DFT results

ordered Sc₀.₅Al₀.₅N [#12] was studied in PBEsol, where its shortest nearest-neighbor distance equals 2.052 Å.
the Ge₄NbTi(010) surface [#38] (film 5.6 angstroms in thickness) was studied in PET-OMat-S (machine-learned potential), where its surface formation energy equals 1.43 J/m^2.
Within MACE-MPA-0 (machine-learned potential), Al₆As₃NP₂ [#157] is found to have an incompressibility of 86 GPa.
Within PBE+D4, the (110) surface plane of Si₂N₂O (disilicon dinitride oxide) [#36] (film 4.7 angstroms in thickness) is found to have an E_vac − E_CBM of 3.39 eV.
Within r2SCAN+D4, a (110)-oriented film of InAs (indium arsenide) (thickness t ≈ 9 Å) is found to have a theoretical direct gap Eg,dir of 1.193 eV.
Within r2SCAN+D3(BJ), InP₃O₉ (indium metaphosphate) [#9] (remark: doubtful) is found to have a directional harmonic mean hole mass ⟨1/mh*⟩⁻¹ of 3.270 m_e.
Within GLLB-SC, ScCl₃ (scandium chloride) [#148] is found to have a directional harmonic mean hole mass ⟨1/mh*⟩⁻¹ of 1.624 m_e.
Within PBE, the neutral carbon vacancy in CNTa₂ [#156] (vs. pure elements, 36 atoms/cell) is found to have a formation energy E_f of 0.44 eV.
the ordered CdS₀.₈Se₀.₂(112̄0) surface [#160] (film 6.2 angstroms in thickness) was studied in AM05, where its E_vac − E_CBM equals 3.72 eV.
Within PET-OMat-S (machine-learned potential), Ni2SSe [P-6m2] is found to have an incompressibility of 118 GPa.
Within LDA, the (001) surface of Cu3Al2 [C2/m] (15.5 Å film) (remark: doubtful: it includes the strain energy of another functional's geometry) is found to have a surface formation energy of 1.59 J/m^2.
ordered Ga₀.₅Al₀.₅As [#8] was studied in r2SCAN (remark: doubtful: it includes the strain energy of another functional's geometry), where its heat of formation equals -0.53 eV atom⁻¹.
An arsenic atom occupying a carbon lattice site (site 3 of 5) in C₅GeSi₆ [#8] (substituted fraction x = 1/15) was studied in PBE, where its energy of substitution equals 1.49 eV.
A carbon atom occupying a nitrogen lattice site in Ca₂N (dicalcium nitride) [#166] (25% C doping) was studied in PBEsol (remark: doubtful), where its lattice constant c equals 19.22 Å.
Within vdW-DF-cx, the neutral hydrogen interstitial in ordered Si₀.₅Ge₂.₅N₄ [#6] (vs. pure elements, 28 atoms/cell) (remark: doubtful: it includes the strain energy of another functional's geometry) is found to have a formation energy E_f of 2.16 eV.
Within PBEsol+D3, In3AlGa2S3Se3 [Cm] is found to have a theoretical band gap Eg of 0.77 eV.
HfPb2Si3N8 [C2] was studied in SCAN (remark: doubtful: it includes the strain energy of another functional's geometry), where its mixing energy relative to Pb₃Si₃N₈ and Hf₃Si₃N₈ in the C2 structure equals -28.43 meV per atom.
Within LDA, the CoPd(100) surface [#59] (film 5.3 angstroms in thickness) is found to have an average DOS within approximately ±0.2 eV of the Fermi level of 1.065 states/eV per atom, a spin polarization near the Fermi level of -71.96 % and a largest local spin magnetic moment μ_spin of 2.038 Bohr magnetons.
Within PET-OMat-S (machine-learned potential), B₂CoFe₃ [#42] is found to have a G_Hill of 124.0 GPa and an E_VRH of 316.1 GPa.
The (001) surface plane of hübnerite (manganese tungstate) (film 10.0 angstroms in thickness) was studied in PW91, where its VBM depth below vacuum equals 5.27 eV.
Within PBEsol, ordered In₀.₅Ga₀.₅AlS₃ [#146] is found to have a total (electronic + ionic) dielectric constant of 18.7.
ordered Si₀.₅Ge₀.₁₂₅Sn₀.₃₇₅ [#160] was studied in LDA, where its incompressibility equals 69 GPa.
The neutral oxygen vacancy (next to 1 Ti) in ordered Hf₀.₅Zr₀.₂₅Ti₀.₂₅O₂ [#6] (vs. pure elements, 24 atoms/cell) was studied in PBE (remark: doubtful: it includes the strain energy of another functional's geometry), where its formation energy E_f equals 5.54 eV.
Within r2SCAN+SOC, a sheet of Ta3NbS8 [P-3m1] (3 layers) is found to have a work function of 5.27 eV.